Simulation summary

r²SCAN gives rhombohedral SnTa<sub>2</sub>ZrC<sub>2</sub> in R-3m a net magnetic moment of 0.0 μB per atom. r2SCAN+U predicts that CuZnF5 in P21/c has a shear modulus of 21 GPa and a Young's modulus of 57 GPa.